C2H4Sb4 (Cc)
functional: rVV10
calculated band gap: 0.9 eV

GaLaPd2 (P63/mmc)
functional: r2SCAN meta-GGA
DOS within ~0.2 eV of EF: 0.503 states/eV per atom

ordered Mg0.2Cd0.4Hg0.4S (R3m), at a pressure of 2 GPa
functional: WC
calculated smallest direct gap: 0.606 eV

Hf4TiVN4 (Cm)
functional: PBEsol+DMFT
largest lasting magnetic moment of any d shell in the paramagnetic regime: 0.415 Bohr magnetons
largest instantaneous d-shell moment m_inst: 1.870 Bohr magnetons
mass enhancement m*/m: 1.237

Ta2Ni3PdAu2 (Ibam), Ibam order with 50% unlike pairs
functional: r2SCAN meta-GGA
D_calc: 15.07 g/cc
average nearest-neighbour interatomic distance: 2.669 Å
length of lattice vector a: 5.582 Å
cell parameter along the b axis: 11.08 Å
unit cell dimension c: 7.404 Å

O2Si (C2/m)
functional: r2SCAN meta-GGA
average electron effective mass: 0.67 mₑ
measured: O2Si (amorphous): electron mass 0.5 m_e (film, tunnelling effective mass, thermally grown thin oxide, Fowler-Nordheim tunnelling)

ordered YTe0.5S0.5 (P63/mmc)
functional: HSE06 hybrid DFT
elastic stiffness constant C33: 139.8 GPa
elastic stiffness constant C44: 69.60 GPa
ν (Hill average): 0.256
longitudinal sound speed in the polycrystalline material: 5.017 km/s
polycrystalline shear wave velocity: 2.872 km/s
Debye characteristic temperature from elastic data: 326.8 K

ordered W1.5Mo0.5CuAl5 (P4/mmm), under biaxial strain of +1% in the (001) plane
functional: PET-OMat-S (machine-learned potential)
strain energy: 3.178 meV atom⁻¹
mean biaxial stress (tension positive): 3.384 GPa